* hexagonal NbRu3 (P6_3/mmc): rev-vdW-DF2 density of states within about 0.2 eV of the Fermi level 1.328 states/eV per atom
* B2 RuAl (Pm-3m): HISS density of states within about 0.4 eV of the Fermi level 0.526 states/eV per atom
* hexagonal TaRu5 (P-62m): r2SCAN lattice constant a 4.763 Å, lattice constant c 4.354 Å, density 13.33 g/cm³, mean distance to the nearest neighbour 2.685 Å, shortest distance between two atoms 2.676 Å
* tetragonal SrAgCu (I-4m2), (100) face, 8.5 Å film: HSE06 (remark: doubtful: it includes the strain energy of another functional's geometry) surface energy 0.7 J/m²
* trigonal Y3Sb2S (P-3m1), (10-10) face, 14.4 Å film: PBEsol surface energy 1.4 J/m²
* hexagonal Co4NiPd3 (P-6m2): PET-OMat-S (machine-learned potential) elastic constant C44 62.81 GPa, highest zone-centre vibration of the computed cell 282.1 cm⁻¹, energy of mixing from CoNi and CoPd in the P-6m2 structure 11.70 meV/atom, Poisson's ratio (Hill average) 0.320, longitudinal speed of sound in a polycrystal 5.189 km/s, transverse speed of sound in a polycrystal 2.668 km/s
* tetragonal Ca9In4 (I4/m), (101) face, 14.7 Å film: LDA calculated band gap 0.0 eV
* monoclinic Ta4WC5 (C2/m), (100) face, 18.0 Å film: r2SCAN surface energy 3.2 J/m²
* Ge9Si5 (Cm): HSE06 calculated widest gap near the Fermi level 1.019 eV, calculated gap between filled and empty levels 1.019 eV
* CsKZnSn (Ama2): LDA mean electron mass 0.21 electron masses
* orthorhombic WVO4 (Pbcn), (010) face, 5.5 Å film: PBEsol (remark: not the ground state) surface energy 1.5 J/m²
* CdHgTe2, Cu substituting for Hg in a sheet, 1 in 8: AM05 calculated widest gap near the Fermi level 0.952 eV, calculated gap between filled and empty levels 0.000 eV
* tetragonal Zr8Rh (I4/mmm): r2SCAN volume 22 Å³ per atom
* cubic Mo3Zn (Pm-3n), W incorporated on the Mo sublattice (W_Mo), 1 in 24: PBEsol substitution energy 0.2 eV
* Tl5Br4I (C2/m), (110) surface, 8.9 Å film: PBEsol electron affinity 2.8 eV
* rhombohedral WCo (R-3m), (10-10) face, 5.4 Å film: r2SCAN work function 4.5 eV
* zinc aluminate spinel, Se incorporated on the Zn sublattice (Se_Zn), 12.5% Se: HSE06 calculated widest gap near the Fermi level 3.738 eV, calculated gap between filled and empty levels 3.738 eV
* RbNaMgO2, slab cut parallel to the (001) plane, about 9 Å thick (on the ordered crystal's own axes): PBEsol ionization potential 3.5 eV
* cubic Nb3Al2C (P4_132): HSE06 calculated band gap 0.0 eV
* tetragonal Sr2BiF2 (I4/mmm), (101) face, 11.6 Å film: r2SCAN (remark: doubtful) density of states within about 0.2 eV of the Fermi level 0.123 states/eV per atom
* orthorhombic La3Pd2Au3 (Cmcm), (110) face, 7.7 Å film: PBEsol work function 3.2 eV
* SrMg6In6 (C2/m): LDA density of states within about 0.4 eV of the Fermi level 0.399 states/eV per atom
* tetragonal Sr3CaF8 (I4/mmm): r²SCAN+D4 calculated widest gap near the Fermi level 7.655 eV, calculated gap between filled and empty levels 7.655 eV
* hexagonal Co2Ni2InSb (P-6m2), (11-20) face, 8.5 Å film: PBEsol (remark: not the ground state) net moment 0.5 μB per atom
* Li5NbO5 (C2/c), neutral O vacancy (site 2 of 3), 44-atom cell: HSE06 calculated widest gap near the Fermi level 3.129 eV, calculated gap between filled and empty levels 2.229 eV
* monoclinic Cs2Cd2SnTe4 (C2/m): HSE06 calculated smallest direct gap 1.827 eV
* orthorhombic Cs2AgCuO4 (Amm2), (010) face, 13.0 Å film: LDA electron affinity 3.2 eV
* orthorhombic ZrPdIn2 (Cmcm), (110) face, 8.1 Å film: LDA (remark: doubtful: it includes the strain energy of another functional's geometry) surface energy 1.7 J/m²
* rhombohedral MgNi3F8 (R-3m), atomically thin sheet, 2 layers: HSE03 electron affinity 3.7 eV
* rhombohedral vanadium(III) sulfide (V2S3) (R-3c), (10-11) face, 7.0 Å film: r2SCAN largest spin moment on one atom 2.130 μB
* 4H-AgI (P63mc), sheet, 1 layer: r2SCAN electron affinity 3.4 eV
* ZrSn2Se6, Sb incorporated on the Se sublattice (Sb_Se) in a sheet, 1 in 24: r2SCAN (remark: doubtful: a label or description may not fit the structure that was computed) mean distance from the doped site to its 3 nearest neighbours 2.741 Å